compound  space group  system  functional  remark  result
A15 V3Pd  Pm-3n  gallium substituting for palladium, 25% Ga doping  r²SCAN+SOC  -  density of states within about 0.4 eV of the Fermi level 1.066 states/eV per atom
monoclinic SbSeS  Cm  -  PET-OMat-S+D3(BJ) (machine-learned potential)  -  bulk modulus 32 GPa
tetragonal RuPt5Pd4  P4/mmm  (101) face, 10.8 Å thick  hybrid DFT (HSE06)  -  calculated band gap 0.0 eV
CuC4N2H4Cl2  -  neutral C-on-N antisite in a sheet, 26-atom cell  hybrid DFT (HSE06)  -  ionization energy 7.0 eV
CaMg2Cu4  I4/mmm  (100) surface, 9.9 Å film  SG4  -  work function 3.9 eV
orthorhombic Y2CuSe  Cmcm  (100) face, 11.6 Å thick  hybrid DFT (HSE06)  -  calculated band gap 0.0 eV
Ta2Mo2S3Se5  P3m1  neutral Ta vacancy (next to 3 S and 3 Se), 36-atom cell  hybrid DFT (HSE06)  -  density of states within about 0.4 eV of the Fermi level 0.237 states/eV per atom
trigonal Ta4Nb5  P-3m1  (10-10) face, 4.0 Å thick  DFT-PBEsol  -  surface energy 2.8 J/m2
SnGe5  P21/m  -  DFT (r2SCAN)  -  density of states within about 0.4 eV of the Fermi level 0.046 states/eV per atom
trigonal MgCd2Zn3S6  P3m1  -  DFT (r2SCAN)  -  lattice constant a 3.944 Å; lattice constant c 19.54 Å
trigonal Cd2Hg4STe5  P3m1  neutral tellurium vacancy defect (site 3 of 5), relative to the pure elements, supercell of 36 atoms  DFT-PBEsol  -  formation energy 2.4 eV
trigonal Ba3Zr2PbO9  P-3m1  -  hybrid DFT (HSE06)  -  calculated band gap 4.6 eV
tetragonal Y2Sc2Ge2N  I4/mmm  (100) face, 8.5 Å thick  DFT (LDA)  doubtful: it includes the strain energy of another functional's geometry  surface energy 1.6 J/m2
monoclinic LaPd8Cu4  C2/m  -  DFT-PBEsol  -  density of states within about 0.4 eV of the Fermi level 0.803 states/eV per atom
tetragonal Zn2SnGeAs4  I-4  -  HSEsol  -  mean electron effective mass 0.05 m_e
Hf3Ti2Pt3  P63/mcm  neutral B interstitial, 32-atom cell, from the pure elements  PET-OMat-S (machine-learned potential)  -  formation energy -0.8 eV